Crystal & Space group & System & Method & Remark & ΔE$_f$ [eV] \\
\hline
L21 NbRu$_2$Al & - & neutral aluminum on the ruthenium site, 32-atom cell, from the pure elements & PBE & - & 1.45 \\
WMoAl10 & P312 & neutral Al vacancy (site 2 of 5), 36-atom cell, from the pure elements & PET-MAD-S 1.6 (machine-learned potential) & - & 1.66 \\
Ga6P5As & P3m1 & neutral P vacancy (site 3 of 5), 36-atom cell, from the pure elements & PBEsol & doubtful & 3.37 \\
Mg3CdO4 & Pm-3m & neutral Mg vacancy, 32-atom cell, from the pure elements & PET-OMat-S (machine-learned potential) & - & 5.62 \\
HfOS & P213 & neutral O vacancy, 24-atom cell, from the pure elements & revPBE & doubtful: it includes the strain energy of another functional's geometry & 5.37 \\
tungstenite (tungsten disulphide) & P6$_3$/mmc, No. 194 & neutral tungsten vacancy, under +2.4% of biaxial strain in the (0001) plane, 24-atom cell, W-rich & PBE+D3(BJ) & - & 6.31 \\
WGeSi & I4mm, No. 107 & neutral silicon vacancy, 27-atom cell, from the pure elements & LDA & doubtful: it includes the strain energy of another functional's geometry & 2.15 \\
CoNiSi$_4$ & P4/mmm, No. 123 & neutral silicon vacancy, 24-atom cell, from the pure elements & LDA & doubtful: it includes the strain energy of another functional's geometry & 2.48 \\
SrHfSe6 & - & neutral Se vacancy (13-fold site) in a sheet, 32-atom cell, from the pure elements & PBE & doubtful & 1.47 \\
HfTaNbC$_3$ & P3m1, No. 156 & neutral hydrogen in an interstitial position, 24-atom cell, from the pure elements & LDA & doubtful: it includes the strain energy of another functional's geometry & 1.06 \\
Ga$_3$Al$_2$As$_5$ & R3m, No. 160 & neutral aluminum vacancy (site 2 of 2), 40-atom cell, from the pure elements & PBEsol+D3 & doubtful: it includes the strain energy of another functional's geometry & 3.83 \\
GeSi$_4$ & R$\bar{3}$m, No. 166 & neutral silicon on the germanium site, 30-atom cell, Ge-rich & PW91 & doubtful: it includes the strain energy of another functional's geometry & -0.09 \\
Hf$_2$CO & R$\bar{3}$m, No. 166 & neutral carbon vacancy, 28-atom cell, from the pure elements & PBEsol & - & 3.04 \\
ScInAlN$_3$ & P3m1, No. 156 & neutral indium vacancy, 24-atom cell, from the pure elements & r2SCAN & doubtful: it includes the strain energy of another functional's geometry & 4.87 \\
zinc sulphide & R3m, No. 160 & neutral zinc vacancy (site 1 of 4), 32-atom cell, Zn-rich & PET-OMat-S (machine-learned potential) & - & 3.90 \\
TiMoN$_2$ & P$\bar{3}$m1, No. 164 & neutral titanium vacancy, 36-atom cell, from the pure elements & r2SCAN & - & 3.87 \\
FeCo$_2$NiB$_4$ & Amm2, No. 38 & neutral nitrogen in an interstitial position, 24-atom cell, from the pure elements & WC & doubtful: it includes the strain energy of another functional's geometry & 3.74 \\
Sn$_3$GeO$_8$ & Pmmm, No. 47 & neutral oxygen vacancy (site 3 of 4), 24-atom cell, from the pure elements & r2SCAN & - & 4.61 \\
molybdenum mononitride & P6$_3$/mmc, No. 194 & neutral nitrogen vacancy, 32-atom cell, N-rich & LDA & doubtful: it includes the strain energy of another functional's geometry & 2.29 \\
Mg$_2$Sc & P6$_3$/mmc, No. 194 & neutral magnesium vacancy, 24-atom cell, Mg-rich & MACE-MPA-0 (machine-learned potential) & - & 1.14 \\
GaAl$_5$P$_6$ & Cm, No. 8 & neutral aluminum vacancy (site 3 of 5), 36-atom cell, from the pure elements & r2SCAN & - & 5.42 \\
Hf$_2$ZrSe$_3$Te$_3$ & P3m1, No. 156 & neutral hafnium vacancy (site 2 of 2), 36-atom cell, from the pure elements & LDA & doubtful: it includes the strain energy of another functional's geometry & 4.66 \\
Ti$_3$CN$_2$ & P$\bar{3}$m1, No. 164 & neutral titanium vacancy (next to 6 N), 24-atom cell, from the pure elements & PBE & - & 3.96 \\
Ni$_2$SbPS$_6$ & P31m, No. 157 & neutral nickel vacancy, 30-atom cell, from the pure elements & PET-OMat-S (machine-learned potential) & doubtful: it includes the strain energy of another functional's geometry & 1.64 \\
YScAlN3 & C2/m & neutral O interstitial, 36-atom cell, from the pure elements & optB88-vdW & doubtful: it includes the strain energy of another functional's geometry & -0.27 \\
cadmium hafnate & R32, No. 155 & neutral cadmium self-interstitial, 30-atom cell, from the pure elements & SevenNet-l3i5 (machine-learned potential) & - & 2.71 \\
1T-nickel ditelluride & P$\bar{3}$m1, No. 164 & neutral nickel on the tellurium site, 27-atom cell, Ni-rich & LAK & doubtful: it includes the strain energy of another functional's geometry & 0.69 \\
GaAlPAs & Pmm2, No. 25 & neutral phosphorus vacancy (site 2 of 3), 24-atom cell, from the pure elements & SevenNet-l3i5 (machine-learned potential) & doubtful: the cells may differ in a second way, such as a distortion that only some of them made, so their differences needn't come from the stated change & 3.24 \\
LiBa$_3$Ru$_2$O$_9$ & P6$_3$/mmc, No. 194 & neutral oxygen self-interstitial, 30-atom cell, from the pure elements & r2SCAN & not the ground state; doubtful: it includes the strain energy of another functional's geometry & 1.39 \\
HfTi$_2$N$_3$ & Immm, No. 71 & neutral hafnium on the titanium site, 30-atom cell, from the pure elements & PBE & - & 0.06 \\
Hf2ZrTaO8 & Amm2 & neutral O vacancy (site 2 of 6), 24-atom cell, from the pure elements & PBEsol & - & 4.58 \\
demicheleite-(Cl) (bismuth sulfide chloride) & Pnma, No. 62 & neutral hydrogen in an interstitial position, 24-atom cell, from the pure elements & SevenNet-0+D3(BJ) (machine-learned potential) & - & 0.19 \\